C8MoNb2Ta5 [Pm] by HISS (remark: doubtful: it includes the strain energy of another functional's geometry) → mixing energy relative to Ta3NbC4 and NbMo3C4 in the Fmm2 structure 3.281 meV per atom